| Compound | Space group | Case | Functional | Wavenumber of the lowest-lying optical phonon at the Brillouin zone centre (negative if imaginary) [cm⁻¹] |
|---|---|---|---|---|
| MgZnSeTe | R3m | (0001)-plane biaxial strain: +1.6% | DFT (PBEsol) | 47.89 |